formula & symmetry & theory & remark & result \\
\hline
NpTiS$_{3}$ & No. 62 & r2SCAN & - & sizes of spin moments (with spin-orbit coupling, Np) 3.53 μB; sizes of spin moments (with spin-orbit coupling, Ti) 0.58 μB \\
Ca$_{2}$Ni$_{2}$Rh & No. 71 & r2SCAN & - & elastic constant (C44) 28.7 GPa; elastic constant (C55) 21.1 GPa; elastic constant (C66) 49.8 GPa \\
SrCuH2F8 & P-1 & r²SCAN shifted to the HSE06 gap & - & refractive index at 589 nm (at 18° from b) 1.72; refractive index at 589 nm (at 18° from c) 1.82; refractive index at 589 nm (at 25° from a) 1.89 \\
Au$_{2}$Zn$_{2}$Sn & No. 139 & r2SCAN & - & colour CIELAB (L*) 88; colour CIELAB (a*) 0.00; colour CIELAB (b*) 0.00; colour CIELAB (C*) 0.00 \\
Mn$_{2}$Ni$_{2}$IrPtAl$_{2}$ & No. 115 & r2SCAN & - & absorption of a small sphere in water (400 to 700 nm) 19 μm²/μm³; absorption of a small sphere in water (700 to 1350 nm) 8.5 μm²/μm³ \\
RbAuUSe3 & Cmcm & r²SCAN+rVV10 & - & other spins edge below the valence band top 0.46 eV; other spins edge above the conduction band bottom 0.95 eV \\
MnAsO$_{4}$ & No. 9 & HSE06 & - & sizes of the largest moments within atomic spheres (Mn) 3.36 μB \\
RbBrF$_{2}$ & No. 166 & r²SCAN shifted to the HSE06 gap & - & refractive index at 589 nm (across c) 1.41; refractive index at 589 nm (along c) 1.74 \\
Cu$_{2}$Ta$_{4}$O$_{11}$ & No. 15 & r2SCAN & - & hole mass (normal to the ab plane) 1.2 m_e; hole mass (along b) 1.3 m_e; hole mass (along a) 2.6 m_e \\
Sr2SnSeS3 & Ama2 & r²SCAN+rVV10 & - & band centre from the valence band top (filled shells, S 3p) -1.71 eV \\
RbBiIn$_{2}$Br$_{6}$ & No. 146 & r²SCAN+rVV10 shifted to the HSE06 gap & - & refractive index at long wavelengths 2.11; electronic permittivity 4.47; refractive index at 589 nm 2.24; birefringence at long wavelengths 0.025; birefringence at 589 nm 0.028; Abbe number 12 \\
Sc$_{9}$In$_{2}$Al & No. 123 & r2SCAN & - & states at the Fermi level 0.64 per eV per atom \\
AlEu$_2$O$_6$Ti & P2$_1$/c & r2SCAN & - & states at the Fermi level 1.00 per eV per atom \\
Ti$_{5}$Si$_{3}$O & No. 193 & r2SCAN & - & shear modulus 126 GPa; Young's modulus 304 GPa; Poisson ratio 0.21; density 4.64 g/cm³; hydrostatic bulk modulus 173 GPa; universal anisotropy index 0.02 \\
Ag2GaAl & Pmm2 & r2SCAN & - & electrons per atom (filled shells, Ag 4d) 9.8; band centre from the Fermi level (filled shells, Ag 4d) -5.61 eV; electrons per atom (filled shells, Ga 4s) 1.3; band centre from the Fermi level (filled shells, Ga 4s) -6.20 eV; electrons per atom (filled shells, Ga 4p) 2.3; band centre from the Fermi level (filled shells, Ga 4p) -4.11 eV \\
Pd$_{3}$Au$_{3}$In$_{2}$ & No. 47 & r2SCAN & metallic, and in good metals electrons carry most of the heat & bulk over shear modulus 4.35; longitudinal sound speed 3.72 km/s; transverse sound speed 1.56 km/s; mean sound speed 1.77 km/s; Debye temperature 205 K; minimum lattice thermal conductivity 0.58 W/(m K) \\